* Ni3Al2AgCu9 (No. 8): EAM (force field) aggregate shear-wave velocity VS 1.850 km/s, Debye temperature derived from elastic moduli 265.8 K